First-principles data

Q: What does r2SCAN+rVV10 give for wurtzite AlN with 12.5% Be and 12.5% Ge on the cation sublattice (zero stress, single Al<sub>36</sub>Be<sub>6</sub>Ge<sub>6</sub>N<sub>48</sub> SQS, monodomain state) (remark: not checked against measurements)?
A: The stiffness coefficient C11 is 399 GPa, the stiffness coefficient C12 is 133 GPa, the stiffness coefficient C13 is 102 GPa, the stiffness coefficient C33 is 379 GPa and the stiffness coefficient C44 is 119 GPa.

Q: What does PBEsol give for wurtzite GaN with 25% Mg and 25% Hf on the cation sublattice (zero stress, single Ga<sub>24</sub>Mg<sub>12</sub>Hf<sub>12</sub>N<sub>48</sub> SQS, monodomain state) (remark: not checked against measurements)?
A: The stiffness coefficient C11 is 245 GPa, the stiffness coefficient C12 is 123 GPa, the stiffness coefficient C13 is 110 GPa, the stiffness coefficient C33 is 163 GPa and the stiffness coefficient C44 is 71 GPa.

Task: estimate the LDA result for polar o-Hf<sub>0.5</sub>Zr<sub>0.5</sub>O<sub>2</sub> with 6.25% of the cations replaced by Si ((001) film, -3% biaxial strain, Hf<sub>15</sub>Zr<sub>15</sub>Si<sub>2</sub>O<sub>64</sub> SQS cell, single domain, axis 1 = long axis, axis 3 ∥ P (fluorite reference)) (remark: not checked against measurements).
Answer: stiffness coefficient C11 470 GPa, stiffness coefficient C22 384 GPa, stiffness coefficient C33 384 GPa, stiffness coefficient C23 164 GPa, stiffness coefficient C13 152 GPa and stiffness coefficient C12 221 GPa

Task: estimate the r2SCAN+rVV10 result for wurtzite ZnO with 16.7% Li and 16.7% In on the cation sublattice (zero stress, single Zn<sub>32</sub>Li<sub>8</sub>In<sub>8</sub>O<sub>48</sub> SQS, monodomain state) (remark: not checked against measurements).
Answer: stiffness coefficient C11 164 GPa, stiffness coefficient C12 103 GPa, stiffness coefficient C13 92 GPa, stiffness coefficient C33 124 GPa and stiffness coefficient C44 35 GPa

Task: estimate the r²SCAN result for polar orthorhombic (Pca21) ZrO2 with Ce on 12.5% of the cation sites (stress-free, one quasi-random Zr28Ce4O64 cell, single domain, axis 1 the long one and 3 along the polarization as counted from fluorite) (remark: not checked against measurements).
Answer: stiffness coefficient C11 326 GPa, stiffness coefficient C22 375 GPa, stiffness coefficient C33 371 GPa, stiffness coefficient C23 132 GPa, stiffness coefficient C13 107 GPa and stiffness coefficient C12 132 GPa

Task: estimate the PBEsol result for the wurtzite polymorph of Al<sub>0.67</sub>Sc<sub>0.33</sub>N with P substituting for 4.17 of every 100 anions (zero stress, single Al<sub>32</sub>Sc<sub>16</sub>P<sub>2</sub>N<sub>46</sub> SQS, monodomain state) (remark: not checked against measurements).
Answer: stiffness coefficient C11 284 GPa, stiffness coefficient C12 145 GPa, stiffness coefficient C13 119 GPa, stiffness coefficient C33 211 GPa and stiffness coefficient C44 88 GPa

Task: estimate the PBEsol result for polar Pca2₁ Hf<sub>0.5</sub>Zr<sub>0.5</sub>O<sub>2</sub> containing Ba on 6.25% of cation sites together with compensating O-site vacancies on 3.12% of O sites ((111) film, +2% biaxial strain, Hf<sub>15</sub>Zr<sub>15</sub>Ba<sub>2</sub>O<sub>62</sub> SQS cell, single domain, axis 1 = long axis, axis 3 ∥ P (fluorite reference)) (remark: not checked against measurements; the polar phase is strongly distorted).
Answer: stiffness coefficient C11 253 GPa, stiffness coefficient C22 314 GPa, stiffness coefficient C33 328 GPa, stiffness coefficient C23 90 GPa, stiffness coefficient C13 69 GPa and stiffness coefficient C12 79 GPa

Task: estimate the r2SCAN+rVV10 result for Pca21-phase Hf<sub>0.5</sub>Zr<sub>0.5</sub>O<sub>2</sub> doped with 6.25% Gd and 6.25% Sc (cation-site basis) and containing 3.12% compensating O vacancies (O-site basis) (zero external stress, one Hf<sub>14</sub>Zr<sub>14</sub>Gd<sub>2</sub>Sc<sub>2</sub>O<sub>62</sub> SQS supercell, one domain, index 1 for the long axis and 3 for the polar axis, pointing along P relative to fluorite) (remark: not checked against measurements; the polar phase is strongly distorted).
Answer: stiffness coefficient C11 323 GPa, stiffness coefficient C22 416 GPa, stiffness coefficient C33 409 GPa, stiffness coefficient C23 137 GPa, stiffness coefficient C13 104 GPa and stiffness coefficient C12 130 GPa